Simulation summary

GaAl3Sb4 in Pmm2, neutral Al vacancy (site 1 of 2), 32-atom cell, from the pure elements
functional: PBEsol
remark: doubtful
E_f: 2.57 eV

In2Ga4P3Sb3 in P3m1, neutral P vacancy (next to 1 Ga and 3 In), 48-atom cell, from the pure elements
functional: LDA
remark: doubtful: it includes the strain energy of another functional's geometry
E_f: 2.48 eV

ordered Mg1.5Zn0.5SnO4 in Imm2, orthorhombic, neutral missing oxygen atom (next to 2 Mg, 1 Sn and 1 Zn), vs. pure elements, 28 atoms/cell
functional: PBEsol
E_f: 4.45 eV

Ta4SnC2As in P-6m2, hexagonal, neutral interstitial tantalum, vs. pure elements, 32 atoms/cell
functional: PBEsol
E_f: 5.59 eV

ordered In0.375Ga0.625Se0.75S0.25 in P3m1, trigonal, neutral missing gallium atom (site 5 of 5), vs. pure elements, 48 atoms/cell
functional: rVV10
E_f: 2.56 eV

Re3P4 in P-1, triclinic, neutral missing rhenium atom (6-fold site), 35-atom supercell, Re-rich conditions
functional: PBEsol
E_f: 2.08 eV

KAgRuCl6 in P312, trigonal, neutral interstitial silver, vs. pure elements, 27 atoms/cell
functional: r2SCAN+rVV10
E_f: -0.78 eV

TiPt4S3Se7 in P3m1, trigonal, neutral selenium-on-platinum antisite defect (site 1 of 4), vs. pure elements, 45 atoms/cell
functional: HSE06+D3(BJ)
remark: doubtful: it includes the strain energy of another functional's geometry
E_f: 1.99 eV

ordered PbSe0.25Te0.75 in Pm, monoclinic, neutral selenium-on-tellurium antisite defect (site 2 of 3), vs. pure elements, 32 atoms/cell
functional: r2SCAN
E_f: -0.27 eV

GaAl3As4 in P3m1, neutral Ga-on-As antisite (site 4 of 4), 32-atom cell, from the pure elements
functional: LDA
remark: doubtful: it includes the strain energy of another functional's geometry
E_f: 2.62 eV

Rh2NiInB in P4/mmm, tetragonal, neutral indium-on-rhodium antisite defect, vs. pure elements, 30 atoms/cell
functional: r2SCAN+rVV10
E_f: 3.06 eV

SrMnP in P4/nmm, tetragonal, neutral missing strontium atom, vs. pure elements, 24 atoms/cell
functional: PBEsol
E_f: 2.12 eV

Sc3Rh2Ag in P4/mmm, neutral Sc vacancy (13-fold site), 24-atom cell, from the pure elements
functional: BLYP
remark: doubtful: it includes the strain energy of another functional's geometry
E_f: 1.50 eV

TiPt9Pd2 in P4/mmm, tetragonal, neutral missing platinum atom (site 1 of 4), vs. pure elements, 24 atoms/cell
functional: PBEsol
E_f: 1.82 eV

Sc4AgAl3 in Pmmm, orthorhombic, neutral missing aluminum atom (site 1 of 2), vs. pure elements, 32 atoms/cell
functional: PBEsol
E_f: 1.74 eV

ordered Cd0.4Hg0.6S0.6Se0.4 in Imm2, orthorhombic, neutral missing mercury atom (site 3 of 3), vs. pure elements, 30 atoms/cell
functional: HSE06
remark: doubtful: it includes the strain energy of another functional's geometry
E_f: 3.52 eV

ScSb3Se4Te2 in P1, triclinic, neutral missing antimony atom (site 2 of 3), vs. pure elements, 30 atoms/cell
functional: HSE06+D3(BJ)
remark: doubtful: it includes the strain energy of another functional's geometry
E_f: 3.04 eV

ZrHgS2 in R-3m, rhombohedral, neutral missing mercury atom, vs. pure elements, 28 atoms/cell
functional: HSE06
remark: doubtful: it includes the strain energy of another functional's geometry
E_f: -0.01 eV

Zr5TaGe4 in P4/m, neutral Zr vacancy (6-fold site), 30-atom cell, from the pure elements
functional: PBEsol
E_f: 3.93 eV

Ga6AlBAs8 in Pm, neutral B-on-As antisite (site 7 of 8), 32-atom cell, from the pure elements
functional: MACE-MPA-0+D3(BJ) (machine-learned potential)
E_f: 2.18 eV

ScTiCu4Al2 in P4/mmm, tetragonal, neutral scandium-on-copper antisite defect, vs. pure elements, 32 atoms/cell
functional: r2SCAN
E_f: 1.99 eV

Sc9HfAl2 in P4/mmm, tetragonal, neutral missing scandium atom (site 4 of 4), vs. pure elements, 24 atoms/cell
functional: vdW-DF-C09
remark: doubtful: it includes the strain energy of another functional's geometry
E_f: 2.19 eV

MgPt6Al in P4/mmm, neutral Pt-on-Al antisite, 32-atom cell, from the pure elements
functional: MACE-MPA-0 (machine-learned potential)
E_f: 2.75 eV

In2Al4P5Sb in P3m1, neutral Al interstitial, 36-atom cell, from the pure elements
functional: r2SCAN+D4
remark: doubtful: it includes the strain energy of another functional's geometry
E_f: 3.18 eV